Computed values

According to DFT-HSE06, AlNa$_2$I$_3$ (Immm) has a calculated band gap of 2.5 eV.

According to B1WC, Ag$_2$GeTe$_2$S (Cmc2$_1$) (under 2 GPa pressure) has a calculated smallest direct gap of 1.057 eV.

At the DFT-HSE06 level, TaLi$_2$CsS$_4$ (I$\bar{4}$2m) shows a calculated band gap of 3.4 eV.

According to PET-MAD-S 1.6+D3(BJ) (machine-learned potential), Ga$_2$CuAuTe$_4$ (I$\bar{4}$2m) has a formation energy of -0.3 eV/atom.

At the rev-vdW-DF2+U level, ErFe2Si2 (I4/mmm) (+1% biaxial strain in the (001) plane) (remark: doubtful) shows a density of states within about 0.2 eV of the Fermi level of 0.957 states/eV per atom.

At the DFT-PBEsol level, MnCdSe2 (R-3m) (on the lattice of MnHgSe2) (remark: without LO-TO splitting) shows a highest zone-center phonon frequency of 294 cm-1.

According to DFT-PBEsol, MgCaC$_2$N$_4$ (P2/m) has a volume of 12 Å³/atom.

At the DFT-HSE06 level, Lu$_6$P$_3$TeSe$_2$ (C2/m) shows a density of states within about 0.4 eV of the Fermi level of 0.270 states/eV per atom.

At the DFT-PBEsol level, AlTiCo$_{10}$ (Imm2) shows a calculated band gap of 0.0 eV.

According to DFT-r2SCAN, ZnMgLi$_2$H$_6$ (R3) (under 12 GPa pressure) (remark: without LO-TO splitting) has a highest zone-center phonon frequency of 1661 cm-1.

According to DD-RSH-CAM, BiSCl (P21/m) has a calculated smallest direct gap of 3.099 eV. When BiSCl (SbSI type, Pnma) is measured, the band gap is 1.89 eV.

At the mBEEF level, Zn$_3$Ir$_6$Mo$_2$Cr (Cmmm) shows a volume of 14 Å³/atom.